Computed values

cubic Fe (111)/rhombohedral Sb₂Te₂Se (0001) by r²SCAN+rVV10 (remark: this method failed a lab check: work of separation) => W_sep 1.78 J/m²
cubic IrAs₃ (100)/cubic InP (100) stack, lattice match 2 by r²SCAN+rVV10 with HSE06 band edges => valence band discontinuity ΔEv (positive if higher in IrAs₃) 1.47 eV, conduction band discontinuity ΔEc (positive if higher in IrAs₃) 0.820 eV